Simulation summary

Nb3Al (triniobium aluminide) (Pm-3n), defect formed when N substituted on the Nb site rearranges by r²SCAN (remark: the lattice has imaginary phonons in one or more functionals; a host atom left its site as it relaxed; may depend on the cell's size) => defect relaxation volume (216-site supercell) -7.7 Å^3, shortest defect–Al distance 1.97 Å, displacement of the N defect atom from its original site 1.30 Å, Q_Bader(N), defect atom -1.87 e
wurtzite gallium mononitride, (Fe_Ga + Ca_Ga) complex, minimum-energy configuration at every charge state by HSE (remark: not checked against measurements) => relaxation volume ΔV_rel of the 0 charge state 10.5 Å^3, dE_f/dε for biaxial strain in the (001) plane, tension positive, q = 0 -253 meV/%, minimum ∂E_form/∂ε over orientations, uniaxial tension along [100] with lateral relaxation, charge state 0 -90 meV/%, strain derivative of the defect formation energy for uniaxial stress along [100] (tensile strain positive), charge state 0, maximum over defect orientations -84 meV/%